{"formula": "C grain boundary diffusion along the Σ9 (114)[11̄0] symmetric tilt boundary in fcc Ir", "xc": "r2SCAN meta-GGA", "remark": "this method missed its lab check", "segregation energy referenced to the solute's lowest-energy site in bulk Ir (negative values favor segregation) [eV]": -1.83}
{"formula": "Mg diffusion along the coincidence interface of Ir(111) with Ti-terminated TiN(111)", "case": "matched at 16:13 surface cells, rotated by 13.9°, TiN strained by 0.8% and 0.8%", "xc": "r2SCAN meta-GGA", "remark": "this method missed its lab check; an idealized interface; metastable, as the host can rebuild around the defect", "segregation energy referenced to the solute's lowest-energy site in bulk Ir (negative values favor segregation) [eV]": -0.14}